First-principles data

interstitial O in amorphous In-Zn oxide (In:Zn = 1:3), at a site where it rests at charge 0 as a peroxide ion, with O bonded to Zn at 1.94 Å, Zn at 2.08 Å, Zn at 2.15 Å, and O bonded to Zn at 1.99 Å, Zn at 2.14 Å, Zn at 2.29 Å by DD-PBE0 (remark: a learned potential made the glass; not checked against measurements, and a related check on crystals missed; a single hole may be bound too weakly; one site in one model; includes a lasting rearrangement of the glass; a lower form of another sort isn't counted) → charge-state transition level (0/1-) under the CBM 0.05 eV, charge-state transition level (1-/2-) under the CBM 1.61 eV, charge-state transition level (0/1-) referenced to the VBM 2.73 eV, charge-state transition level (1-/2-) referenced to the VBM 1.16 eV
short-circuited W(110)/Pca2_1-Hf$_{0.5}$Zr$_{0.5}$O$_2$(001)/W(110) heterostructure, 8 cation planes thick, ordered alloy, bcc W strained to fit the film, abrupt single-domain model, polarization counted from cubic fluorite, with Ti in place of all the outermost cations at its top interface, polarized toward the top interface, at the interface that the polarization points away from by r2SCAN+rVV10 (remark: not checked against measurements) → N$_{contacts}$/A for O(film)–W(electrode) 18.9 per nm², d$_{min}$(O_film–W_electrode) 2.06 Å, mean separation of film O and electrode W atoms in contact across the interface 2.18 Å, N$_{contacts}$/A for Hf(film)–W(electrode) 15.1 per nm², d$_{min}$(Hf_film–W_electrode) 2.95 Å, mean separation of film Hf and electrode W atoms in contact across the interface 3.52 Å
c-BN, H atom occupying a N lattice site, net charge -2, off-centre H in the optimised geometry, akin to an interstitial with an adjacent vacancy, scattering by mobile carriers omitted by r2SCAN + T-matrix and Boltzmann transport (remark: this method missed its lab check on dopants that give free carriers; the defect's scattering is probably a little low) → lattice thermal conductivity κ$_L$ (300 K, 1e17 defects/cm³) 813 W m⁻¹ K⁻¹, κ$_{lat}$(300 K) at a defect concentration of 1×10¹⁸ cm⁻³ 798 W m⁻¹ K⁻¹, κ$_L$ at room temperature with 1 × 10¹⁹ defects/cm³ 683 W m⁻¹ K⁻¹, lattice thermal conductivity at room temperature for a defect concentration of 1 × 10²⁰ cm⁻³ 358 W m⁻¹ K⁻¹, lattice thermal conductivity at room temperature for a defect concentration of 1 × 10²¹ cm⁻³ 122 W m⁻¹ K⁻¹
α-cristobalite SiO$_2$(101) surface with 4.9 single silanol groups per nm², band of the wag of SiH2 bonded to I and O (mixed with the bend of OH bonded to Si; one mode per cell) at the reacting site after the step O-H* + SiH2I2 → O-SiH2I* + HI, 1.6 nm² per periodic cell by rev-vdW-DF2 (remark: such values missed their lab check in r2SCAN+rVV10; the product may have lower forms) → ν̃_harm 834 cm⁻¹